Calculated properties

Pt2AlGaGe2 (space group P-4m2) by MS-B86bl → volume per atom 17.5 Å^3/atom
In3Al2NAs4 (space group Imm2) by SevenNet-l3i5 (machine-learned potential) → volume per atom 23.9 Å^3/atom
Ti-Nb-Zn compound TiNbZn2 (space group P4/mmm), ε_[100] = +1%, uniaxial by HSE12 → volume per atom 15.6 Å^3/atom
Ni3Si (space group Pm-3m) by DFT-r2SCAN → density of states within about 0.2 eV of the Fermi energy 0.548 states/eV per atom, average Fermi velocity 1.572 10⁵ m/s, free-carrier plasma energy averaged over all directions 1.973 eV, (ρλ)_avg over directions 22.72 10⁻¹⁶ Ω m²